DFT results

Within Boltzmann equation in r2SCAN+rVV10, with Pb's mass set to 118.7, PbGeTe2 in Pm (temperature: 300, mass of: Pb, mass: 118.7) is found to have a mean lattice thermal conductivity at 300 K by the Boltzmann equation in r2SCAN, with one element's mass changed of 1.91 W/(m K), a lattice thermal conductivity in its best direction at 300 K by the Boltzmann equation in r2SCAN, with one element's mass changed of 2.51 W/(m K), a lattice thermal conductivity in its worst direction at 300 K by the Boltzmann equation in r2SCAN, with one element's mass changed of 1.40 W/(m K), a ratio of the best direction's lattice thermal conductivity to the worst's at 300 K by the Boltzmann equation in r2SCAN, with one element's mass changed of 1.79, a mean lattice thermal conductivity with one isotope of each element at 300 K by the Boltzmann equation in r2SCAN, with one element's mass changed of 1.92 W/(m K) and a mean width of the phonons, as a share of their frequency, at 300 K by the Boltzmann equation in r2SCAN, with one element's mass changed of 3.01 %. potassium strontium orthovanadate in Pnma was studied in DFT (r2SCAN), where its calculated band gap equals 4.28 eV. Within DFT (r2SCAN), Li2Au6In in P42/mnm is found to have a net moment of 0.00 μB per atom. TiSn2O6 in P42/mnm was studied in r2SCANh, of the electrons alone, at long wavelengths, where its birefringence equals 0.130 and its refractive index equals 2.140. B20 manganese silicide (j: 1.5, double counting: fixed, bands: r2scan, kelvin: 600) was studied in r2SCAN+DMFT at 600 K with J = 1.5 eV and a fixed double counting, where its resistivity's change with a tenth of the assumed scattering rate equals 0.00 %, its paramagnet's power factor at 600 K by DMFT equals 0.1 μW/(cm K²) and its paramagnet's electronic thermal conductivity at 600 K by DMFT equals 6.5 W/(m K). MgRh3H in Pm-3m was studied in DFT (r2SCAN), where its calculated band gap equals 0.00 eV. A (010)-oriented surface of Ag2In2GeS6 in Cc was studied in r2SCAN+rVV10, where its surface energy equals 0.64 J/m². MgHgSi2P4 in I-4 was studied in r2SCANh, where its net moment equals 0.00 μB per atom. Within DFT (r2SCAN), HfNi2 in I4/mmm is found to have a spin polarisation of the current, negative for the minority spin of 0.00 %, a lowest plasma frequency of any direction of 3.23 eV, a highest plasma frequency of any direction of 5.25 eV, a resistivity times mean free path of 9.5 10⁻¹⁶ Ω m², a resistivity times mean free path, along the best axis of 7.5 10⁻¹⁶ Ω m² and a resistivity times mean free path, along the worst axis of 20.2 10⁻¹⁶ Ω m². germanous oxide in P212121 was studied in perturbation theory (r2SCAN), where its electronic permittivity, as AMSET was given it equals 6.4. Li11TiP5 in Cm was studied in DFT (r2SCAN), where its net moment equals 0.00 μB per atom. TaV2O6 in P1 was studied in r2SCAN+U, where its density equals 6.12 g/cm³ and its energy above competing phases equals 87 meV/atom. Within r2SCAN+rVV10, a (10-17)-oriented surface of Bi3InSe6 in R3m is found to have a surface energy of 0.49 J/m². Within DFT (r2SCAN), a (312)-oriented surface of V6AlGe in Pm-3 is found to have a surface energy of 2.36 J/m². Ti3Pd2 in P4/mmm was studied in DFT (PBEsol), where its calculated band gap equals 0.00 eV. Within DFT (r2SCAN), cobalt monoboride in Pnma is found to have a shear modulus of 165 GPa and a Young's modulus of 424 GPa.